Computed values

We ran DFT (r2SCAN) on Zn₃NiSr₄ (Pmm2) and found that its absorption of a small sphere in water (400 to 700 nm) is 36 μm²/μm³ and its absorption of a small sphere in water (700 to 1350 nm) is 6.4 μm²/μm³. We ran r2SCAN+rVV10 on C5H8NO3PS (P21/c) and found that its electrons per atom (filled shells, C 2p) is 2.8, its band centre from the valence band top (filled shells, C 2p) is -5.54 eV, its electrons per atom (filled shells, H 1s) is 0.6, its band centre from the valence band top (filled shells, H 1s) is -6.92 eV, its electrons per atom (filled shells, P 3p) is 1.3 and its band centre from the valence band top (filled shells, P 3p) is -5.75 eV. When CsIClF (R3m) is calculated with r2SCAN+rVV10 shifted to the HSE06 gap, the refractive index at 589 nm (across c) is 1.68 and the refractive index at 589 nm (along c) is 2.14. When AlSrIO₆ (P-31c) is calculated with hybrid DFT (HSE06), the computed band gap is 4.98 eV. We ran DFT (r2SCAN) on ZnCo₄Fe (Cmmm) and found that its electrons per atom (filled shells, Fe 3d) is 6.7, its band centre from the Fermi level (filled shells, Fe 3d) is -3.19 eV, its electrons per atom (filled shells, Co 3d) is 7.8, its band centre from the Fermi level (filled shells, Co 3d) is -2.96 eV, its electrons per atom (filled shells, Zn 3d) is 10 and its band centre from the Fermi level (filled shells, Zn 3d) is -7.55 eV. We ran DFT (r2SCAN) on Ga₄Au₃IrY₂ (P-4m2) and found that its plasma frequency is 4.57 eV, its rms Fermi velocity is 5.93 ×10⁵ m/s, its resistivity times mean free path is 14.6 ×10⁻¹⁶ Ω m², its lowest plasma frequency is 4.31 eV, its highest plasma frequency is 4.69 eV and its resistivity times mean free path along best axis is 13.6 ×10⁻¹⁶ Ω m². We ran r2SCAN+U on Cs4MoF7 (C2/m) and found that its mean Bader basin volume (Cs) is 36.5 Å³, its mean Bader basin volume (Mo) is 12.5 Å³ and its mean Bader basin volume (F) is 17.1 Å³. When ZnAgBa₃ (C2/m) is calculated with DFT (r2SCAN), the magnetisation is 0.005 T and the spin polarisation at Fermi level is 6 %.